Simulation summary

Formula  Space group  Case  Method  Result
ordered Sn0.5Ge0.5  P-3m1, trigonal  neutral missing Ge atom (v_Ge) (next to 1 Ge and 3 Sn), 32-atom supercell  r2SCAN  average displacement of first-nearest-neighbor atoms away from the defect site -0.228 Å; max. displacement of host atoms 0.575 Å
Cs3KAg2Bi2  Pm, monoclinic  -  PBE  hole conductivity effective mass (directional harmonic mean) 2.733 m0; Hill-averaged shear modulus GH 4.92 GPa; Young's modulus E in the Hill approximation 13.02 GPa; highest zone-center phonon frequency of the computed cell 154.4 cm-1; mixing energy relative to K2AgBi and Cs2AgBi in the Cmcm structure 8.852 meV/atom; ν_VRH 0.325